crystal & theory & electron-phonon coupling constant λ including spin-orbit coupling \\
\hline
NiAs-type RhBi & linear response in PBEsol, with spin-orbit coupling & 0.90 \\